First-principles data

Formula  Symmetry  Theory  Incompressibility [GPa]  experimental value
IrCoTa  P63/mmc, hexagonal  DFT (r2SCAN)  275  -
LaZn4Si3  P4/mmm  DFT (r2SCAN)  87  -
Rh4Mg3Sc  R-3m, rhombohedral  DFT (r2SCAN)  134  -
phosphorus  Amm2, orthorhombic  r2SCAN+rVV10  25  P (black, Cmce): bulk modulus 30 GPa
PdRhLa2P2O2  P-4m2, tetragonal  DFT (r2SCAN)  101  -
La2C2Se  C2/c, monoclinic  DFT (r2SCAN)  74  -
AuPd2SrGe  P4/nmm, tetragonal  DFT (r2SCAN)  95  -
CoGdC  P42/mmc, tetragonal  DFT (r2SCAN)  130  -